Simulation summary

1. Y2Ni8SiGe (Immm): SG4 density of states within about 0.4 eV of the Fermi level 0.655 states/eV per atom, energy of mixing from YNi4Si and YNi4Ge in the Cmmm structure 0.015 meV/atom
2. SrCuBi (No. 187), Te substituting for Bi, 1/8 substitution: DFT-PBEsol density of states within about 0.4 eV of the Fermi level 0.305 states/eV per atom
3. K2Mo3As3 (P-6m2), Ge substituting for As (site 1 of 2), 1 in 12: DFT (r2SCAN) density of states within about 0.4 eV of the Fermi level 0.492 states/eV per atom
4. WSnS2Te2 (Cm), Sb substituting for Te (9-fold site), 1 in 12: rev-vdW-DF2 density of states within about 0.4 eV of the Fermi level 0.391 states/eV per atom
5. Ca2YAu3 (No. 65), neutral Au-on-Y antisite defect, 24-atom simulation cell: DFT-PBEsol density of states within about 0.4 eV of the Fermi level 0.588 states/eV per atom
6. NbW3S5Te3 (P3m1), neutral Te vacancy (site 3 of 3), 36-atom cell: MS1 density of states within about 0.4 eV of the Fermi level 0.177 states/eV per atom
7. Co5Se8 (I-4m2): DFT-PBEsol density of states within about 0.4 eV of the Fermi level 0.668 states/eV per atom
8. TiPt4S4Se6 (No. 156), neutral interstitial Ti, 45-atom simulation cell: GFN1-xTB (tight binding) (remark: doubtful: it relaxed to a cell whose proportions differ from the given one's by over 8%) density of states within about 0.4 eV of the Fermi level 0.832 states/eV per atom
9. Ti3Ta2NbRu6 (No. 107), neutral vacancy on the Ru sublattice (site 1 of 3), 24-atom simulation cell: DFT (r2SCAN) density of states within about 0.4 eV of the Fermi level 0.694 states/eV per atom
10. Sr2Zn4AlSn3 (No. 21), Ga substituting for Zn (site 2 of 3), 1/12 substitution: DFT-PBEsol density of states within about 0.4 eV of the Fermi level 0.247 states/eV per atom
11. YB6 (No. 221), P substituting for B, 1/48 substitution: DFT-PBEsol density of states within about 0.4 eV of the Fermi level 0.138 states/eV per atom
12. NbMo4 (No. 87): hybrid DFT (HSE06) density of states within about 0.4 eV of the Fermi level 0.420 states/eV per atom
13. CaPdGa11 (P-1): hybrid DFT (HSE06) density of states within about 0.4 eV of the Fermi level 0.306 states/eV per atom
14. HfTaN2 (No. 164), Zr substituting for Hf, 1/9 substitution: hybrid DFT (HSE06) density of states within about 0.4 eV of the Fermi level 0.334 states/eV per atom
15. Sr2MgIr3Sb4 (C222): HSE12s density of states within about 0.4 eV of the Fermi level 0.384 states/eV per atom
16. LaPt3Sb (I4mm): DFT-PBEsol density of states within about 0.4 eV of the Fermi level 0.495 states/eV per atom
17. BaLa5Sb6 (No. 12), K substituting for La (site 3 of 3), 1/15 substitution: SG4 density of states within about 0.4 eV of the Fermi level 0.628 states/eV per atom
18. Ru4NiAl2Ge3 (Cm): HSE12 density of states within about 0.4 eV of the Fermi level 0.227 states/eV per atom
19. MgLa2Ir3Ge4 (No. 21), Ga substituting for Ge (site 1 of 3), 1/12 substitution: GAM density of states within about 0.4 eV of the Fermi level 0.678 states/eV per atom
20. TaMo3 (No. 123): DFT (r2SCAN) density of states within about 0.4 eV of the Fermi level 0.478 states/eV per atom
21. Ti3Ir (No. 225), neutral vacancy on the Ir sublattice, 32-atom simulation cell: mBEEF density of states within about 0.4 eV of the Fermi level 1.272 states/eV per atom
22. Mo2Si (No. 162): mBEEF density of states within about 0.4 eV of the Fermi level 0.463 states/eV per atom
23. LaPd4Zn7Ga (Cm), far pair: DFT-PBEsol density of states within about 0.4 eV of the Fermi level 0.459 states/eV per atom, interaction energy of the pair (negative for attraction) 0.035 eV
24. Mg2Au (Pnma), neutral Mg vacancy (site 1 of 2), 24-atom cell: v2-sregTM density of states within about 0.4 eV of the Fermi level 0.340 states/eV per atom